According to r2SCAN+rVV10, La6P2SeS3 (C2/m) has an unscreened Drude plasma frequency ħω_p of 4.02 eV, a lowest bare plasma energy over all polarisations of 3.64 eV, a first (lowest) plasmon energy of 1.78 eV, a width of the transparency window above the plasmon of 0.18 eV, an α_s (opaque sample) of 50 % and a luminous transmittance T_lum for a 10 nm thin film of 81 %.

At the r2SCAN meta-GGA level, HfZrMoCu (F-43m) shows an unscreened Drude plasma frequency ħω_p of 4.65 eV, a first (lowest) plasmon energy of 13.32 eV, a −ε_1/ε_2 at 633 nm of 0.33, an α_s (opaque sample) of 37 %, a luminous transmittance T_lum for a 10 nm thin film of 23 % and an average interband ε₂ between 800 and 2500 nm of 51.